crystal; case; functional; remark; result
p-OSG (SiCOH) with 2 CH3 per 3 Si (cell composition Si27C18O45H54); one CH4 molecule, closest guest–host pair H···O at 2.29 Å, in one cell's bottleneck centred 2.39 Å from the nearest atom of the glass without the guest; r2SCAN+rVV10; "the glass is a bond-switching model; a lower path may be missing; the top is approximate, as no saddle converged"; "hop distance over the barrier 3.7 angstrom; max. net displacement of a matrix atom in the diffusion jump 0.3 angstrom; E_TS − E(shallower site) for that single hop at coarser settings 0.07 eV; barrier height of that single hop above the lower of its two minima, at coarser numerical settings 0.08 eV"
oxidation of the Si–Si bond in the silicon cluster model SiH(SiH3)2–SiH3 by aqueous peracetic acid; oxidation in a single elementary step, 1 molar etchant, 3 more waters included explicitly; r2SCAN-D4/SMD//B3LYP-D4; this method missed its lab check; "Gibbs free energy of the reactant complex relative to the separated reactants at 25 °C 22.1 kJ mol⁻¹; Gibbs energy of the transition state relative to the separated reactants (2 Si-O bonds form, Si-Si breaks, O-O breaks and 2 H transfers, 25 °C) 67.4 kJ/mol; G_rel of the product complex (25 °C, reference: infinitely separated reactants) -435.3 kJ mol⁻¹"
(La,Y):ZrO2, tetragonal P42/nmc, 3.12% La plus 3.12% Y cation-site substitution with compensating vacancies on 1.56% of O sites; unstressed, disorder represented by a single Zr30LaYO63 quasirandom cell; PBEsol; not checked against measurements; "shortest axis of the pseudocubic unit cell 5.095 angstrom; length of the middle pseudocubic axis 5.098 angstrom; longest pseudocubic lattice parameter 5.183 angstrom"
O vacancy in amorphous In–Ga–O with a cation ratio In:Ga of 1:5; structure 3, 180 atoms per cell, E_F = E_C, μ = ½E(O2); DD-PBE0; "a learned potential made the glass; not checked against measurements; corrected for the glass's own relaxation"; formation energy of the most stable site plus percolation barrier for migration, charge +2 5.48 eV
Co(EtCp)2 adsorbed on bare Cu(111); coverage 0.67 per nm², intact; r2SCAN+rVV10; -; "slab deformation energy 0.01 eV; E(adsorbate in adsorbed geometry) − E(relaxed free adsorbate) 0.23 eV; interaction energy of the deformed adsorbate and surface -1.89 eV; ΔE_c,nl on adsorption (nonlocal dispersion term) -0.73 eV"
methylated a-SiO2 slab modeling SiOCH, bearing 2.8 Si-CH3 groups and 1.4 OH groups per nm²; inhibitor layer of hexafluoroacetylacetone (enol) (bound by Hhfac + OH* → C5HO2F6* + H2O), cell footprint 1.45 nm²; rev-vdW-DF2//r2SCAN+rVV10; "r2SCAN+rVV10 missed its lab check on layers' densities and losses; another form might fill its gaps; one patch of a glass that a learned potential made; the slab may have a lower form; this layer may not form"; "differential adsorption reaction energy per molecule, 0 → 0.7 molecules/nm² (negative = exothermic) 0.21 eV; differential adsorption reaction energy per molecule, 0.7 → 1.4 molecules/nm² (negative = exothermic) 1.07 eV"
gas-phase reaction BH2Me → BH + CH4; -; CCSD(T)//PBE0-D3(BJ); not checked against measurements; ΔH_298K for the reaction 331.2 kJ mol⁻¹
amorphous InGaZnO4 cooled from the melt at 3 K/ps; "Zn atom (neighbours O at 1.87, 1.89 and 1.97 Å; nearest metal Ga at 2.95 Å; 2.3 Å from the defect) at an O vacancy (charge +2; the missing O was bonded to 1 In, 1 Ga and 1 Zn; nearest metals Zn at 2.3 Å, Zn at 2.8 Å, Ga at 3.0 Å, Ga at 3.0 Å and In at 3.2 Å)"; LAK ΔSCF on r2SCAN geometries; "not checked against measurements; a learned potential made the glass; without the cell's charged background, about 0.2 eV higher per unit of positive charge"; Zn 2p BE shift vs. mean Zn BE of the defect-free film 1.20 eV
fifth transition state in the aqueous cleavage of the Si-N bond of SiH2(NH2)-NHSiH3 (a cluster model of hydrogen-rich nitride or polysilazane) by water (helped by H3PO4); "3 further explicit waters, etchant at 1 mol/L, associative path; at this point: Si-O breaks"; B3LYP-D4/C-PCM; -; "Si(central)–N(leaving) bond length 1.994 angstrom; magnitude of the imaginary vibrational frequency 94 cm-1"
reaction Ru(C2H5)Cp(CO)2* + O* → Ru(C2H5)(CO)2* + cyclo[CH(O)CHCHCHCH]* on Ru(0001); -; r2SCAN+rVV10//rev-vdW-DF2; "the same calculation in rev-vdW-DF2 missed its lab check; only an estimate, as no saddle converged"; reaction barrier referenced to the separately adsorbed reactants 2.01 eV
SiGe (F-43m) at 6.25% Sb occupancy of the Ge site (1.5×10²¹ Sb atoms per cm³); ordered alloy phase, neutral dopant superlattice, r2SCAN cell parameters of the undoped host, -43m symmetry at the dopant; r2SCAN; not checked against measurements; "average first-shell distance around antimony 2.568 angstrom; off-site displacement of the antimony atom 0.00 angstrom; ⟨d_NN⟩ of the replaced atom in the pure host 2.402 angstrom"
H/Si(100)-(2×1) at 1 ML coverage (one H on each dimerized Si); band of the Si-H stretch of SiH bonded to three Si (2 modes per cell) at the reacting site before the step Si-H* + HfI4 → Si-HfI3* + HI, cell covering 1.2 square nanometres; rev-vdW-DF2; -; intensity-weighted centroid of the harmonic frequencies 2081 cm-1
ZnO (zinc monoxide); V_Zn-In_Zn, charge 0, spin 1/2, about C1 symmetry, nucleus: In with 4 O at 1.98 to 2.16 Å, part of the defect, 4.56 Å from the atom with the most spin; r2SCAN on HSE06 geometries; the isotropic part lacks core polarization; "indium-115 isotropic HFC constant -6.31 MHz; ¹¹⁵In anisotropic HF coupling A_aniso (A∥ = A_iso + 2A_aniso) 0.02 MHz"
AlH3(N(CH3)3) adsorbed on Al-terminated Al3Ti(110); -; detailed balance with unit sticking on RPBE//rev-vdW-DF2; the same calculation in rev-vdW-DF2 missed its lab check on binding energies; "log10 of the desorption rate constant in s⁻¹ at 200 °C 11.6; log10 of the desorption rate constant in s⁻¹ at 300 °C 12.6; log10 of the desorption rate constant in s⁻¹ at 400 °C 13.3"
hydroxylated monoclinic HfO2(-111) slab with surface densities of 2.3 terminal OH, 2.3 bridging OH and 2.3 H2O per nm²; etch step HF(g) → F (on 1 Hf) + H (on 1 O) (HF splitting its H-F bond, starting over Hf and O), simulation cell with a 1.31 nm² cross-section parallel to the surface; r2SCAN+rVV10; -; "ΔZPE_ads (before reaction) 0.04 eV; ΔE_ZPE for the reaction, from isolated reactants to product 0.09 eV"
sinoite (disilicon dinitride oxide); point defect V_N, charge 0, spin 1/2, about C1 symmetry, nucleus: O with 2 Si at 1.62 to 1.63 Å, 1.62 Å from the atom with the most spin; r2SCAN on HSE06 geometries; "a lower, rearranged state exists; the state is in doubt"; "quadrupolar coupling constant χ of oxygen-17 -4.70 MHz; atomic spin population (Voronoi partitioning) 0.064 electrons"